Q: What does RPBE on rescaled r2SCAN geometries give for a freestanding NW (wire axis ∥ [100], D = 1.06 nm) of RhSi in P2$_{1}$3 (32 atoms/cell, cell formula Rh$_{16}$Si$_{16}$) (remark: not checked against measurements)?
A: The excess energy over the bulk crystal (0 K) is 0.433 eV/atom and the excess energy per nominal surface area (0 K) is 1.39 J/m².

Q: What does r2SCAN meta-GGA give for an unsupported (111) film with a thickness of 2.18 nm, made of NiSi$_{2}$ in Fm$\bar{3}$m (21-atomic-layer slab, Si-terminated on both sides, unrelaxed spacing of 0.78 Å to the subsurface Ni layer) (remark: not checked against measurements)?
A: The excess energy over the bulk crystal (0 K) is 0.086 eV/atom and the excess energy per nominal surface area (0 K) is 1.15 J/m².

Q: What does RPBE on rescaled r2SCAN geometries give for a free-standing 0.82 nm diameter [110] nanowire of Ir in Fm-3m (10 atoms per repeat) (remark: not checked against measurements)?
A: The excess energy over the bulk crystal (0 K) is 1.184 eV/atom and the excess energy per nominal surface area (0 K) is 2.66 J/m².

Q: What does r2SCAN on rescaled PBEsol geometries give for a freestanding NW (wire axis ∥ [2$\bar{1}$$\bar{1}$0], D = 0.98 nm) of Co in P6$_{3}$/mmc (18 atoms per period) (remark: not checked against measurements)?
A: The excess energy over the bulk crystal (0 K) is 0.705 eV/atom and the excess energy per nominal surface area (0 K) is 2.64 J/m².

Task: estimate the PBEsol on rescaled r2SCAN geometries result for a free-standing 0.63 nm diameter [111] nanowire of TiN in Fm-3m (24 atoms per repeat, as Ti12N12) (remark: not checked against measurements).
Answer: excess energy over the bulk crystal (0 K) 1.198 eV/atom and excess energy per nominal surface area (0 K) 3.22 J/m²

Q: What does r2SCAN meta-GGA give for an unsupported (110) film with a thickness of 0.23 nm, made of Si$_{2}$W in I4/mmm (1 ML thick) (remark: not checked against measurements; magnetic here, unlike the bulk, perhaps spuriously)?
A: The excess energy over the bulk crystal (0 K) is 1.812 eV/atom and the excess energy per nominal surface area (0 K) is 2.46 J/m².

Q: What does PBEsol on rescaled r2SCAN geometries give for an unsupported (111) film with a thickness of 4.95 nm, made of Cu in Fm$\bar{3}$m (24 ML thick) (remark: not checked against measurements)?
A: The excess energy over the bulk crystal (0 K) is 0.046 eV/atom and the excess energy per nominal surface area (0 K) is 1.61 J/m².

Task: estimate the r2SCAN meta-GGA result for a freestanding NW (wire axis ∥ [111], D = 0.62 nm) of NZr in Fm$\bar{3}$m (20 atoms/cell, cell formula Zr$_{10}$N$_{10}$) (remark: not checked against measurements; magnetic here, unlike the bulk, perhaps spuriously).
Answer: excess energy over the bulk crystal (0 K) 1.296 eV/atom and excess energy per nominal surface area (0 K) 2.68 J/m²

Task: estimate the PBEsol on rescaled r2SCAN geometries result for an unsupported (001) film with a thickness of 0.59 nm, made of AsNb in I4$_{1}$md (thickness: 4 atomic layers, surfaces: nonequivalent, top termination: Nb) (remark: not checked against measurements).
Answer: excess energy over the bulk crystal (0 K) 0.817 eV/atom and excess energy per nominal surface area (0 K) 2.21 J/m²

Q: What does RPBE on rescaled r2SCAN geometries give for a free-standing 0.79 nm diameter [0001] nanowire of Pd2Si in P-62m (12 atoms per repeat, as Pd8Si4) (remark: not checked against measurements)?
A: The excess energy over the bulk crystal (0 K) is 0.684 eV/atom and the excess energy per nominal surface area (0 K) is 1.48 J/m².

Q: What does r2SCAN on rescaled PBEsol geometries give for a free-standing 0.46 nm diameter [110] nanowire of Pt in Fm-3m (3 atoms per repeat) (remark: not checked against measurements)?
A: The excess energy over the bulk crystal (0 K) is 1.902 eV/atom and the excess energy per nominal surface area (0 K) is 2.28 J/m².

Task: estimate the RPBE on rescaled r2SCAN geometries result for an unsupported (0001) film with a thickness of 4.12 nm, made of CW in P$\bar{6}$m2 (29-layer slab, W-terminated on both sides) (remark: not checked against measurements).
Answer: excess energy over the bulk crystal (0 K, surplus atoms referred to W metal) 0.100 eV/atom and excess energy per nominal surface area (0 K, surplus atoms referred to W metal) 3.13 J/m²

Task: estimate the r2SCAN meta-GGA result for an unsupported (100) film with a thickness of 0.44 nm, made of RuSi in Pm$\bar{3}$m (3-layer slab, Si-terminated on both sides) (remark: not checked against measurements).
Answer: excess energy over the bulk crystal (0 K, surplus atoms referred to diamond Si) 0.729 eV/atom and excess energy per nominal surface area (0 K, surplus atoms referred to diamond Si) 2.06 J/m²

Q: What does PBEsol on rescaled r2SCAN geometries give for an unsupported (110) film with a thickness of 0.72 nm, made of Al$_{3}$Sc in Pm$\bar{3}$m (5-layer slab, Al-terminated on both sides) (remark: not checked against measurements)?
A: The excess energy over the bulk crystal (0 K, surplus atoms referred to Al metal) is 0.426 eV/atom and the excess energy per nominal surface area (0 K, surplus atoms referred to Al metal) is 1.45 J/m².

Q: What does RPBE on rescaled r2SCAN geometries give for a freestanding NW (wire axis ∥ [110], D = 0.48 nm) of Ag in Fm$\bar{3}$m (3 atoms per period) (remark: not checked against measurements)?
A: The excess energy over the bulk crystal (0 K) is 0.709 eV/atom and the excess energy per nominal surface area (0 K) is 0.75 J/m².

Task: estimate the r2SCAN meta-GGA result for a free-standing 0.47 nm diameter [100] nanowire of TiSi2 in Fddd (with a the shortest axis and c the longest, 6 atoms per repeat, as Ti2Si4) (remark: not checked against measurements; partly reconstructed from the ideal cut; magnetic here, unlike the bulk, perhaps spuriously).
Answer: excess energy over the bulk crystal (0 K) 1.292 eV/atom and excess energy per nominal surface area (0 K) 1.75 J/m²

Q: What does r2SCAN meta-GGA give for a free-standing 0.22 nm thick (111) film of Rh in Fm-3m (1 atomic layer) (remark: not checked against measurements; magnetic here, unlike the bulk, perhaps spuriously)?
A: The excess energy over the bulk crystal (0 K) is 1.842 eV/atom and the excess energy per nominal surface area (0 K) is 2.35 J/m².

Q: What does PBEsol on rescaled r2SCAN geometries give for a free-standing 1.33 nm diameter [110] nanowire of Ta in Im-3m (36 atoms per repeat) (remark: not checked against measurements)?
A: The excess energy over the bulk crystal (0 K) is 0.971 eV/atom and the excess energy per nominal surface area (0 K) is 2.91 J/m².

Task: estimate the PBEsol on rescaled r2SCAN geometries result for a free-standing 1.78 nm thick (10-10) film of TaN in P-6m2 (14 atomic layers, unlike faces with the top one Ta-terminated) (remark: not checked against measurements).
Answer: excess energy over the bulk crystal (0 K) 0.227 eV/atom and excess energy per nominal surface area (0 K) 3.04 J/m²

Q: What does r2SCAN meta-GGA give for an unsupported (100) film with a thickness of 3.01 nm, made of W in Im$\bar{3}$m (19 ML thick) (remark: not checked against measurements)?
A: The excess energy over the bulk crystal (0 K) is 0.291 eV/atom and the excess energy per nominal surface area (0 K) is 4.40 J/m².

Q: What does RPBE on rescaled r2SCAN geometries give for a freestanding NW (wire axis ∥ [001], D = 0.45 nm) of AlTi in P4/mmm (indices of the four-atom cell, 4 atoms per repeat, as Al2Ti2) (remark: not checked against measurements)?
A: The excess energy over the bulk crystal (0 K) is 1.616 eV/atom and the excess energy per nominal surface area (0 K) is 1.77 J/m².

Q: What does PBEsol on rescaled r2SCAN geometries give for an unsupported (100) film with a thickness of 0.44 nm, made of CoSi in P2$_{1}$3 (8 atomic layers thick, both Co/Si surface layers 1.32 Å above the subsurface Co/Si layer as cut) (remark: not checked against measurements)?
A: The excess energy over the bulk crystal (0 K) is 0.875 eV/atom and the excess energy per nominal surface area (0 K) is 2.91 J/m².

Q: What does RPBE on rescaled r2SCAN geometries give for an unsupported (0001) film with a thickness of 0.64 nm, made of Ru in P6$_{3}$/mmc (3 ML thick) (remark: not checked against measurements)?
A: The excess energy over the bulk crystal (0 K) is 0.624 eV/atom and the excess energy per nominal surface area (0 K) is 2.31 J/m².

Task: estimate the PBEsol on rescaled r2SCAN geometries result for a freestanding NW (wire axis ∥ [100], D = 0.44 nm) of Mo in Im$\bar{3}$m (3 atoms per period) (remark: not checked against measurements; partly reconstructed from the ideal cut).
Answer: excess energy over the bulk crystal (0 K) 2.987 eV/atom and excess energy per nominal surface area (0 K) 3.38 J/m²